DFT results

1. yttrium scandium nitride (Y$_3$Sc$_4$N$_7$) in Cm, -2% biaxial strain in the (001) plane: r²SCAN largest Y–ligand distance in the first coordination shell 2.404 Å, out-of-plane strain normal to (001) 0.977 %
2. Y-Ru compound Y$_3$Ru in Pnma: PBEsol largest Y–ligand distance in the first coordination shell 2.919 Å
3. orthorhombic YCrO$_3$, -2% biaxial strain in the (100) plane: r²SCAN (remark: not the ground state) largest Y–ligand distance in the first coordination shell 2.585 Å, out-of-plane strain normal to (100) 1.779 %
4. yttrium indium nitride (YIn$_2$N$_3$) in C2/c, -4.5% biaxial strain in the (001) plane: r²SCAN largest Y–ligand distance in the first coordination shell 2.368 Å, out-of-plane strain normal to (001) 2.454 %
5. Y$_2$Ga$_2$AlInN$_6$ in P1: LDA largest Y–ligand distance in the first coordination shell 2.323 Å
6. scandium yttrium nitride (Sc$_5$YN$_6$) in C2/m, +1% uniaxial strain along [100]: PBEsol largest Y–ligand distance in the first coordination shell 2.355 Å, ⟨ε$_⊥$⟩ -0.196 %
7. YScTa$_2$Ga$_4$As$_4$ in C222, +1% uniaxial strain along [100]: PBEsol largest Y–ligand distance in the first coordination shell 3.426 Å, ⟨ε$_⊥$⟩ -0.144 %
8. Tl$_2$Y$_2$S$_3$O in Pm, +1% biaxial strain in the (001) plane: PBEsol largest Y–ligand distance in the first coordination shell 2.249 Å, out-of-plane strain normal to (001) -0.784 %